LAK on r2SCAN geometries gives an O atom (bonded to 3 Ga; 3.37 Å from the defect) at an O vacancy (charge +2; the missing O was bonded to 2 Ga and 1 Zn; nearest metals Ga at 3.0 Å, Zn at 3.0 Å, Ga at 3.0 Å, Ga at 3.0 Å and Ga at 3.7 Å) in amorphous gallium zinc oxide with an atomic Ga:Zn ratio of 1:1 (remark: such values missed their lab check; a learned potential made the glass; includes a lasting rearrangement of the glass) a ¹⁷O C_Q of 5.20 MHz.
r2SCAN gives the defect complex of Ti_Al with off-centre O_Ni in nickel monoaluminide in Pm-3m, #221 (CsCl-type structure, 108-site supercell, pair separation 3.24 Å, lattice-site separation 2.48 Å, no shared host neighbors, O coordinated by 4 Al and 1 Ni) a shortest O-Al interatomic distance of 1.97 Å and an O off-site displacement of 1.16 Å.
HSE06 gives Se on Si's site next to Zn on Si's site in diamond cubic Si in Fd-3m (net spin 1 μB at charge +1 and 0 μB at charge 0) a ΔQ (+1/0) of 1.26 amu^½ Å and a maximum displacement of any atom between the q = +1 and q = 0 geometries of 0.07 Å.
r2SCAN gives a Ga atom (bonded to 6 O; 3.73 Å from the defect) at an O vacancy (charge +2; the missing O was bonded to 4 In; nearest metals In at 2.2 Å, In at 2.4 Å, In at 2.6 Å, In at 2.7 Å and In at 3.5 Å) in amorphous indium gallium oxide with an atomic In:Ga ratio of 2:1 (remark: such values missed their lab check; a learned potential made the glass) a C_Q (e²qQ/h) of ⁷¹Ga of 11.7 MHz and an asymmetry parameter η of the electric field gradient tensor of 0.67.